Simulation summary

Calculations on body-centered tetragonal tin [No. 139] (uniaxial ε_[100] = -3.6%, ε⊥ = 0) with MACE-MPA-0 (machine-learned potential) yield an E(ε) − E(0) of 5.318 meV atom⁻¹ and a uniaxial stress (+ tensile, − compressive) of -1.830 GPa. Calculations on Al2PAs [Pm] (-0.8% uniaxial strain along [010]) with DFT-PBE yield an E(ε) − E(0) of 0.532 meV atom⁻¹ and a uniaxial stress (+ tensile, − compressive) of -0.931 GPa. Calculations on NaNO2 [Imm2] (-1.6% uniaxial strain along [001]) with BLYP+D3(BJ) yield an E(ε) − E(0) of 0.864 meV atom⁻¹ and a uniaxial stress (+ tensile, − compressive) of -1.414 GPa. With rigid-ion Morse (force field), we obtain for BaSrTi2O6 [Amm2] (+1.5% uniaxial strain along [001]) (remark: doubtful) an E(ε) − E(0) of 1.204 meV atom⁻¹ and a uniaxial stress (+ tensile, − compressive) of 2.042 GPa. Calculations on SrZn2Ge2 [No. 139] (biaxially strained by +1% in the (001) plane) with SevenNet-0 (machine-learned potential) yield an E(ε) − E(0) of 0.632 meV atom⁻¹ and an average of the two in-plane principal stresses (tension taken as positive) of 0.474 GPa. With GFN1-xTB (tight binding), we obtain for Bi3Te2Se [No. 156] (biaxially strained by +0.5% in the (0001) plane) an E(ε) − E(0) of 0.249 meV atom⁻¹ and an average of the two in-plane principal stresses (tension taken as positive) of 0.267 GPa. With PBE+D3(BJ), we obtain for NbW3Se8 [No. 44] (biaxially strained by +1% in the (010) plane) an E(ε) − E(0) of 2.662 meV atom⁻¹ and an average of the two in-plane principal stresses (tension taken as positive) of 2.158 GPa. With DFT-PBE, we obtain for anatase HfO2 [I41/amd] (-3% biaxial strain in the (001) plane) (remark: doubtful) an E(ε) − E(0) of 22.93 meV atom⁻¹. With DFT-PBEsol, we obtain for 14H-silicon carbide [No. 156] ((0001) plane strained biaxially by +1.6%, remaining dimensions unchanged) (remark: doubtful) an E(ε) − E(0) of 8.826 meV atom⁻¹. Calculations on ordered Zn0.25Cd0.75Se [No. 121] (uniaxially strained by -2.4% along [110]) with DFT (LDA) yield an E(ε) − E(0) of 1.539 meV atom⁻¹ and a uniaxial stress (+ tensile, − compressive) of -0.941 GPa. Calculations on rocksalt magnesium sulphide [No. 225] (uniaxial ε_[001] = -1.5%, ε⊥ = 0) with RPBE yield an E(ε) − E(0) of 2.031 meV atom⁻¹ and a uniaxial stress (+ tensile, − compressive) of -2.143 GPa. With PW91, we obtain for YPtBi [F-43m] (+1.6% uniaxial strain along [001]) an E(ε) − E(0) of 1.999 meV atom⁻¹ and a uniaxial stress (+ tensile, − compressive) of 1.586 GPa. Calculations on ordered Mg0.5Zn0.5O [No. 160] (biaxially strained by -0.8% in the (0001) plane) with rigid-ion Morse (force field) yield an E(ε) − E(0) of 1.125 meV atom⁻¹ and an average of the two in-plane principal stresses (tension taken as positive) of -1.915 GPa. With PET-OMAD-S (machine-learned potential), we obtain for WTi2 [No. 139] (biaxially strained by -0.75% in the (001) plane) an E(ε) − E(0) of 0.661 meV atom⁻¹ and an average of the two in-plane principal stresses (tension taken as positive) of -0.895 GPa. Calculations on W3GeSi5 [No. 42] (biaxially strained by +4.5% in the (001) plane) with DFT-PBEsol yield an E(ε) − E(0) of 79.59 meV atom⁻¹ and an average of the two in-plane principal stresses (tension taken as positive) of 19.10 GPa. Calculations on tetragonal perovskite PTO (biaxially strained by +3.6% in the (100) plane) with DFT-PBEsol yield an E(ε) − E(0) of 12.91 meV atom⁻¹ and an average of the two in-plane principal stresses (tension taken as positive) of 4.450 GPa. Calculations on NbMoN2 [No. 194] (uniaxially strained by +0.8% along [0001]) with MACE-MPA-0 (machine-learned potential) yield an E(ε) − E(0) of 1.575 meV atom⁻¹ and a uniaxial stress (+ tensile, − compressive) of 6.103 GPa. Calculations on KGe3P3 [Pmc21] (+2.4% biaxial strain in the (001) plane) with DFT (LDA) yield an E(ε) − E(0) of 5.969 meV atom⁻¹ and an average of the two in-plane principal stresses (tension taken as positive) of 1.638 GPa. Calculations on Cd6TeS3Se2 [No. 8] ((001) plane strained biaxially by +1%, remaining dimensions unchanged) with DFT-PBE yield an E(ε) − E(0) of 1.810 meV atom⁻¹ and an average of the two in-plane principal stresses (tension taken as positive) of 0.985 GPa. Calculations on niobium phosphide [No. 109] (uniaxially strained by -3% along [110]) with DFT-PBEsol yield an E(ε) − E(0) of 18.02 meV atom⁻¹ and a uniaxial stress (+ tensile, − compressive) of -12.43 GPa. With DFT-PBE, we obtain for In10GaSn [No. 5] (biaxially strained by -1.2% in the (001) plane) (remark: doubtful) an E(ε) − E(0) of 1.418 meV atom⁻¹. Calculations on cubic cesium tin tribromide [No. 221] (biaxially strained by +1% in the (110) plane) with DFT (LDA) yield an E(ε) − E(0) of 0.893 meV atom⁻¹ and an average of the two in-plane principal stresses (tension taken as positive) of 0.377 GPa. With DFT-PBE, we obtain for InGaAlN3 [No. 156] (biaxially strained by -2.25% in the (0001) plane) an E(ε) − E(0) of 14.53 meV atom⁻¹ and an average of the two in-plane principal stresses (tension taken as positive) of -8.250 GPa. Calculations on ordered Ta0.4Nb0.6C [No. 71] (uniaxially strained by +1.5% along [100]) with PET-OMAD-S (machine-learned potential) yield an E(ε) − E(0) of 2.406 meV atom⁻¹ and a uniaxial stress (+ tensile, − compressive) of 4.677 GPa.